Relaxed structures from a DFT study of Ga on Ge's site next to interstitial Li in Ge (Fd-3m); at the measured lattice

They can include metastable forms, forms that only their symmetry keeps from distorting, and reference structures, such as a clean host or a free molecule. Many lattices were held, and may come from another functional. Learned potentials proposed many of the starting structures, and made any amorphous part.

A supercell with the defect (1 Ga, 63 Ge and 1 Li atoms), relaxed in r2SCAN:
65
Lattice="-11.3141 0.0001 0 -0.0001 11.3155 0 0 0 -11.3156" pbc="T T T"
Li -2.075 0.676 -10.662
Ge -10.608 0.691 -10.618
Ge -4.959 0.705 -10.606
Ge -7.774 3.535 -10.615
Ge -2.119 3.553 -10.612
Ge -10.607 6.375 -10.61
Ge -4.945 6.367 -10.615
Ge -7.785 9.197 -10.61
Ge -2.098 9.201 -10.632
Ge -6.366 2.126 -9.189
Ge -0.648 2.164 -9.155
Ge -9.184 4.958 -9.207
Ge -3.539 4.956 -9.191
Ge -6.373 7.772 -9.204
Ge -0.715 7.787 -9.198
Ge -3.578 10.538 -9.152
Ge -9.192 10.619 -9.192
Ge -7.777 0.702 -7.777
Ge -2.124 0.704 -7.771
Ge -4.951 3.537 -7.778
Ge -7.78 6.363 -7.778
Ge -2.115 6.367 -7.785
Ge -10.604 9.19 -7.785
Ge -10.576 3.572 -7.743
Ge -4.989 9.159 -7.741
Ge -9.189 2.111 -6.354
Ge -3.539 2.126 -6.363
Ge -6.364 4.95 -6.364
Ge -0.714 4.96 -6.362
Ge -9.192 7.78 -6.366
Ge -3.525 7.772 -6.357
Ge -6.372 10.612 -6.357
Ge -0.7 10.603 -6.366
Ge -4.952 0.702 -4.952
Ge -2.115 3.534 -4.955
Ge -10.606 6.356 -4.956
Ge -7.776 9.192 -4.953
Ge -10.613 0.702 -4.939
Ge -7.781 3.533 -4.949
Ge -4.951 6.363 -4.949
Ge -2.119 9.196 -4.944
Ge -6.376 2.111 -3.54
Ge -0.72 2.122 -3.532
Ge -9.193 4.947 -3.535
Ge -3.522 4.958 -3.544
Ge -6.363 7.78 -3.536
Ge -0.692 7.771 -3.549
Ge -9.188 10.593 -3.54
Ge -3.537 10.618 -3.537
Ge -4.988 3.573 -2.154
Ge -7.791 0.702 -2.116
Ge -2.112 0.691 -2.122
Ge -10.606 3.526 -2.122
Ge -7.773 6.357 -2.123
Ge -2.119 6.374 -2.122
Ge -10.584 9.16 -2.145
Ge -4.944 9.19 -2.125
Ge -3.576 2.165 -0.768
Ga -0.638 10.556 -0.777
Ge -9.196 2.122 -0.693
Ge -6.367 4.961 -0.7
Ge -0.696 4.957 -0.718
Ge -9.179 7.772 -0.722
Ge -3.531 7.786 -0.699
Ge -6.363 10.603 -0.714

A supercell with the defect (1 Ga, 63 Ge and 1 Li atoms), relaxed in HSE06:
65
Lattice="-11.3141 0.0001 0 -0.0001 11.3155 0 0 0 -11.3156" pbc="T T T"
Li -2.111 0.669 -10.707
Ge -10.61 0.69 -10.617
Ge -4.958 0.707 -10.606
Ge -7.774 3.534 -10.611
Ge -2.122 3.55 -10.615
Ge -10.607 6.375 -10.607
Ge -4.944 6.366 -10.612
Ge -7.785 9.197 -10.608
Ge -2.1 9.201 -10.627
Ge -6.363 2.127 -9.187
Ge -0.654 2.157 -9.163
Ge -9.185 4.957 -9.204
Ge -3.537 4.954 -9.19
Ge -6.372 7.772 -9.203
Ge -0.713 7.788 -9.195
Ge -3.577 10.54 -9.151
Ge -9.192 10.62 -9.191
Ge -7.777 0.702 -7.777
Ge -2.124 0.703 -7.774
Ge -4.948 3.537 -7.775
Ge -7.779 6.362 -7.776
Ge -2.114 6.367 -7.784
Ge -10.602 9.19 -7.781
Ge -10.582 3.566 -7.748
Ge -4.989 9.159 -7.74
Ge -9.19 2.112 -6.356
Ge -3.536 2.125 -6.363
Ge -6.362 4.951 -6.362
Ge -0.712 4.959 -6.363
Ge -9.189 7.78 -6.364
Ge -3.523 7.773 -6.357
Ge -6.372 10.613 -6.356
Ge -0.699 10.605 -6.366
Ge -4.951 0.702 -4.952
Ge -2.113 3.535 -4.954
Ge -10.604 6.354 -4.956
Ge -7.774 9.192 -4.951
Ge -10.611 0.702 -4.937
Ge -7.782 3.533 -4.95
Ge -4.949 6.365 -4.947
Ge -2.118 9.197 -4.943
Ge -0.69 7.769 -3.551
Ge -6.377 2.11 -3.542
Ge -0.717 2.125 -3.532
Ge -9.191 4.947 -3.534
Ge -3.519 4.96 -3.544
Ge -6.36 7.78 -3.534
Ge -9.185 10.594 -3.54
Ge -3.538 10.618 -3.538
Ge -4.994 3.578 -2.158
Ge -7.79 0.701 -2.113
Ge -2.116 0.695 -2.126
Ge -10.604 3.527 -2.119
Ge -7.773 6.357 -2.121
Ge -2.117 6.375 -2.119
Ge -10.58 9.156 -2.148
Ge -4.943 9.19 -2.121
Ge -3.582 2.173 -0.776
Ga -0.637 10.554 -0.779
Ge -9.194 2.122 -0.69
Ge -6.368 4.962 -0.697
Ge -0.695 4.957 -0.716
Ge -9.178 7.772 -0.72
Ge -3.53 7.786 -0.696
Ge -6.362 10.603 -0.712

A supercell with the defect (1 Ga, 63 Ge and 1 Li atoms), relaxed in PBEsol:
65
Lattice="-11.3141 0.0001 0 -0.0001 11.3155 0 0 0 -11.3156" pbc="T T T"
Li -2.072 0.678 -10.661
Ge -10.611 0.688 -10.617
Ge -4.954 0.705 -10.605
Ge -7.773 3.533 -10.615
Ge -2.118 3.549 -10.613
Ge -10.608 6.375 -10.61
Ge -4.943 6.368 -10.615
Ge -7.785 9.197 -10.611
Ge -2.096 9.206 -10.634
Ge -6.364 2.125 -9.19
Ge -0.643 2.167 -9.153
Ge -9.183 4.959 -9.209
Ge -3.538 4.954 -9.192
Ge -6.373 7.771 -9.206
Ge -0.716 7.789 -9.2
Ge -3.579 10.534 -9.15
Ge -9.191 10.619 -9.193
Ge -7.778 0.702 -7.778
Ge -2.124 0.704 -7.776
Ge -4.951 3.537 -7.778
Ge -7.781 6.363 -7.778
Ge -2.115 6.368 -7.788
Ge -10.604 9.19 -7.785
Ge -10.574 3.575 -7.74
Ge -4.992 9.157 -7.738
Ge -9.189 2.109 -6.353
Ge -3.539 2.125 -6.365
Ge -6.364 4.95 -6.364
Ge -0.716 4.962 -6.362
Ge -9.192 7.78 -6.366
Ge -3.524 7.771 -6.357
Ge -6.374 10.614 -6.355
Ge -0.7 10.605 -6.368
Ge -4.952 0.702 -4.952
Ge -2.115 3.533 -4.956
Ge -10.606 6.355 -4.955
Ge -7.778 9.192 -4.952
Ge -10.615 0.701 -4.937
Ge -7.781 3.533 -4.949
Ge -4.952 6.363 -4.949
Ge -2.12 9.197 -4.945
Ge -0.693 7.772 -3.551
Ge -6.377 2.109 -3.54
Ge -0.722 2.121 -3.531
Ge -9.194 4.945 -3.535
Ge -3.52 4.959 -3.546
Ge -6.363 7.78 -3.537
Ge -9.189 10.594 -3.54
Ge -3.537 10.618 -3.537
Ge -4.99 3.575 -2.156
Ge -7.792 0.701 -2.113
Ge -2.113 0.688 -2.118
Ge -10.608 3.525 -2.121
Ge -7.774 6.355 -2.123
Ge -2.12 6.375 -2.121
Ge -10.585 9.158 -2.145
Ge -4.945 9.19 -2.125
Ge -3.576 2.167 -0.771
Ga -0.636 10.556 -0.778
Ge -9.197 2.121 -0.692
Ge -6.367 4.962 -0.699
Ge -0.696 4.958 -0.718
Ge -9.178 7.772 -0.722
Ge -3.53 7.789 -0.699
Ge -6.36 10.605 -0.714

A supercell with the defect (1 Ga, 63 Ge and 1 Li atoms), relaxed in RPBE:
65
Lattice="-11.3141 0.0001 0 -0.0001 11.3155 0 0 0 -11.3156" pbc="T T T"
Li -2.072 0.677 -10.66
Ge -10.612 0.69 -10.616
Ge -4.951 0.705 -10.605
Ge -7.773 3.533 -10.615
Ge -2.118 3.547 -10.612
Ge -10.609 6.375 -10.61
Ge -4.942 6.368 -10.614
Ge -7.785 9.199 -10.611
Ge -2.097 9.208 -10.634
Ge -6.363 2.125 -9.191
Ge -0.642 2.168 -9.151
Ge -9.183 4.959 -9.21
Ge -3.538 4.953 -9.192
Ge -6.373 7.771 -9.207
Ge -0.717 7.79 -9.2
Ge -9.192 10.619 -9.192
Ge -3.58 10.533 -9.149
Ge -7.777 0.703 -7.779
Ge -2.124 0.705 -7.778
Ge -4.951 3.537 -7.778
Ge -7.781 6.363 -7.778
Ge -2.116 6.368 -7.789
Ge -10.604 9.19 -7.785
Ge -10.571 3.577 -7.738
Ge -4.995 9.154 -7.735
Ge -9.189 2.108 -6.352
Ge -3.539 2.125 -6.366
Ge -6.365 4.95 -6.364
Ge -0.717 4.962 -6.362
Ge -9.193 7.78 -6.366
Ge -3.523 7.771 -6.356
Ge -6.374 10.615 -6.355
Ge -0.701 10.605 -6.369
Ge -4.951 0.703 -4.952
Ge -2.115 3.532 -4.956
Ge -10.606 6.355 -4.956
Ge -7.777 9.192 -4.953
Ge -10.616 0.701 -4.937
Ge -7.781 3.533 -4.949
Ge -4.952 6.363 -4.949
Ge -2.12 9.198 -4.945
Ge -0.694 7.77 -3.552
Ge -6.377 2.108 -3.54
Ge -0.723 2.121 -3.53
Ge -9.194 4.945 -3.535
Ge -3.519 4.959 -3.546
Ge -6.363 7.78 -3.536
Ge -9.188 10.595 -3.541
Ge -3.537 10.619 -3.536
Ge -4.992 3.578 -2.159
Ge -7.792 0.701 -2.112
Ge -2.114 0.689 -2.116
Ge -10.607 3.525 -2.121
Ge -7.773 6.355 -2.124
Ge -2.12 6.375 -2.12
Ge -10.58 9.153 -2.149
Ge -4.945 9.19 -2.125
Ge -3.578 2.169 -0.772
Ga -0.632 10.554 -0.781
Ge -9.198 2.121 -0.691
Ge -6.367 4.962 -0.698
Ge -0.697 4.957 -0.717
Ge -9.177 7.77 -0.72
Ge -3.53 7.789 -0.698
Ge -6.36 10.605 -0.713
